First-principles data

Crystal; Symmetry; System; Theory; Remark; Result
the aqueous cleavage of the Si-O bond of Si(OH)3-OPO(OH)2 (a cluster model of phosphosilicate glass) by water (helped by NH3); -; 3 further explicit waters, etchant at 1 mol/L, associative path; ωB97M-V/C-PCM//B3LYP-D4; "this method missed its lab check; in ωB97M-V/SMD it lies below a neighboring minimum, so is no barrier from that side"; ΔG‡(TS2) with respect to the separated reactants for Si–O bond scission at 25 °C -16.3 kJ mol⁻¹
an O vacancy with 2 N in place of 2 O beside it near the interface of orthorhombic Hf0.5Zr0.5O2(100) on amorphous SiO2; -; 0.7 Å into the orthorhombic Hf0.5Zr0.5O2 from interface 1; r2SCAN; "one site in one model; a metastable level in HSE06; includes a wider rearrangement of the stack; the same calculation in HSE06 missed its lab check"; (+1/0) charge transition level above the VBM of orthorhombic Hf0.5Zr0.5O2 1.58 eV
amorphous oxide with a metal composition of In:Ga:Zn = 2:1:3; -; "Zn atom (bonded to 4 O; 2.64 Å from the defect) at interstitial H (charge -1; as a hydroxyl; nearest metals Zn at 2.5 Å, In at 2.5 Å, Zn at 2.5 Å, Zn at 2.6 Å and In at 2.7 Å)"; HSE06 on r²SCAN geometries; "such values missed their lab check; a learned potential made the glass; it may ionize in a larger cell; metals trap two of the electrons, and in HSE06 such forms are almost never as stable as charge +1"; ⁶⁷Zn NMR quadrupolar coupling parameter C_Q 18.5 MHz
polar orthorhombic (Pca21) Hf0.5Zr0.5O2 with Sc on 12.5% of the cation sites and compensating vacancies on 3.12% of the O sites; -; (111) film at +2% biaxial strain, one quasi-random Hf14Zr14Sc4O62 cell, uniform polarization reversal with oxygen crossing the cation planes, through Pbcm; PBEsol; "not checked against measurements; the polar phase is strongly distorted"; "switching barrier Eb 139.8 meV per formula unit; E_reversed − E_initial (dopants fixed in place) -4.3 meV per formula unit; c-axis spontaneous polarization, half the polarization change on switching 80.8 μC/cm2"
free-standing (100) slab of tetragonal (P42/nmc) ZrO2 with 8 cation layers; -; indexed on a 3.6 × 3.6 × 5.2 Å cell, with 3 × (O added as a peroxide) on each face per 37 Å² cell; r²SCAN+rVV10; "the same calculation in HSE06 missed its lab check; it may have no barrier to the lower form; only metastable; the k-mesh can miss a band edge"; "bulk-based ionization potential (IP) of the surface with higher E_vac 8.94 eV; ionisation energy I from bulk Ev at the face with lower E_vac 8.54 eV"
K-site-substituted KTaO3 in the perovskite structure (4 Na per 8 f.u.); -; one quasi-random cell, stress-free, space group Pmmm, pseudocubic axes a ≤ b ≤ c; LDA; "the same calculation in r2SCAN+rVV10 missed its lab check; functionals give different space groups; the soft mode is very sensitive to the pseudopotentials"; "soft-mode frequency along the a axis 37 cm^-1; soft-mode frequency (E ∥ b) 61 cm^-1; wavenumber of the soft transverse optical phonon polarised along c 74 cm^-1; soft-mode fraction of the ionic dielectric constant along a 0.90; ratio of the soft-mode dielectric strength to the ionic permittivity along b 0.65; fractional soft-mode contribution to ε_ion along c 0.70"
α-aluminum oxide; R-3c; W(Al) center, net spin 2 μB at charge +1 and 3 μB at charge 0; r2SCAN; "a lower state was found; such values missed their lab check"; "full width at half maximum of the emission band at 0 K for electron capture at charge +1 0.75 eV; emission linewidth at 0 K for hole capture by the 0 charge state 0.73 eV"
amorphous HfOF2; -; ligand transfer F* + SiCl2(CH3)2 → Cl* + SiFCl(CH3)2, which hands Cl to a top Hf atom (originally bonded to 6 F), 1.39 nm² cell; transition-state theory on ωB97M-V//r²SCAN+rVV10; "r2SCAN+rVV10 missed its lab check on barriers; one site of one small amorphous model; the barrier may be largely the molecule's release from another site"; "common logarithm of the reaction frequency per free site in s⁻¹ at 150 °C, gas supplied at 1 Torr -2.1; common logarithm of the reaction frequency per free site in s⁻¹ at 250 °C, gas supplied at 1 Torr -1.7; common logarithm of the reaction frequency per free site in s⁻¹ at 350 °C, gas supplied at 1 Torr -1.4; log10 of the rate coefficient in s⁻¹ for crossing the activation barrier from the adsorbed state, 150 °C 0.1; log10 of the rate coefficient in s⁻¹ for crossing the activation barrier from the adsorbed state, 250 °C 2.3; log10 of the rate coefficient in s⁻¹ for crossing the activation barrier from the adsorbed state, 350 °C 3.8"